Within r²SCAN, interstitial Cl in cubic BAs (F-43m) (remark: this charge state isn't settled) is found to have a Cl–B nearest-neighbour bond length for charge 0 of 1.80 Å. Cl$_\text{N}$ in BN (boron nitride) (F-43m, No. 216) was studied in HSE, where its Cl–B nearest-neighbour bond length for charge +2 equals 1.86 Å, its Cl off-site displacement, q = +2 equals 0.00 Å, its Cl–B nearest-neighbour bond length for charge +1 equals 1.83 Å, its Cl off-site displacement, q = +1 equals 0.01 Å, its Cl–B nearest-neighbour bond length for charge 0 equals 1.82 Å and its Cl off-site displacement, q = 0 equals 0.03 Å. Cl on C's site in B4C (Cm) (on the 2a site with 4 B neighbours at a mean 1.56 Å) was studied in DD-RSH-CAM, where its Cl–B nearest-neighbour bond length for charge 0 equals 1.84 Å, its Cl off-site displacement, q = 0 equals 0.27 Å, its Cl–B nearest-neighbour bond length for charge -2 equals 1.85 Å and its Cl off-site displacement, q = -2 equals 0.27 Å.